Compound & Symmetry & Method & Result \\
\hline
monoclinic Hf$_6$C$_2$ON$_3$ & C2/m, monoclinic & DFT (r2SCAN) & average QTAIM charge of Hf 2.00 e; average QTAIM charge of C -2.30 e; average QTAIM charge of O -1.51 e; average QTAIM charge of N -1.97 e \\
monoclinic InAlTe$_3$ & Cc, monoclinic & r2SCAN+rVV10 & average QTAIM charge of In 0.80 e; average QTAIM charge of Al 1.97 e; average QTAIM charge of Te -0.92 e \\
triclinic Ti$_{13}$Te$_{24}$ & P$\bar{1}$, triclinic & r2SCAN+rVV10 & average QTAIM charge of Ti 1.46 e; average QTAIM charge of Te -0.79 e \\
triclinic C$_{11}$H$_{11}$BrN$_2$O$_2$S & P$\bar{1}$, triclinic & r2SCAN+rVV10 & average QTAIM charge of C 0.29 e; average QTAIM charge of H 0.13 e; average QTAIM charge of O -1.16 e; average QTAIM charge of N -1.30 e; average QTAIM charge of S 0.25 e; average QTAIM charge of Br -0.03 e \\
cubic RhIrIn$_2$ & Fm$\bar{3}$m, cubic & DFT (r2SCAN) & average QTAIM charge of Rh -0.57 e; average QTAIM charge of Ir -1.06 e; average QTAIM charge of In 0.82 e \\
tetragonal uranium diantimonide (USb$_2$) & P4/nmm, tetragonal & r2SCAN+rVV10 & average QTAIM charge of U 1.47 e; average QTAIM charge of Sb -0.73 e \\
cubic Ca$_4$Rh$_3$H$_{12}$ & Im$\bar{3}$m, cubic & DFT (r2SCAN) & average QTAIM charge of Ca 1.49 e; average QTAIM charge of Rh -0.33 e; average QTAIM charge of H -0.41 e \\
Ga2Mo3O12 & Pbcn & DFT (r2SCAN) & average QTAIM charge of Ga 2.13 e; average QTAIM charge of Mo 2.79 e; average QTAIM charge of O -1.05 e \\
tetragonal La$_3$YAu$_4$ & P4/mmm, tetragonal & DFT (r2SCAN) & average QTAIM charge of La 1.48 e; average QTAIM charge of Y 1.75 e; average QTAIM charge of Au -1.55 e \\
tetragonal AuTl$_2$ & I4/mcm, tetragonal & DFT (r2SCAN) & average QTAIM charge of Au -0.45 e; average QTAIM charge of Tl 0.22 e \\
orthorhombic CaCuAg$_2$Al$_2$ & Cmmm, orthorhombic & DFT (r2SCAN) & average QTAIM charge of Ca 1.40 e; average QTAIM charge of Cu -1.19 e; average QTAIM charge of Ag -1.07 e; average QTAIM charge of Al 0.96 e \\
Na3Np3PuS8 & R-3m & DFT (r2SCAN) & average QTAIM charge of Na 0.87 e; average QTAIM charge of Np 1.93 e; average QTAIM charge of Pu 1.83 e; average QTAIM charge of S -1.28 e \\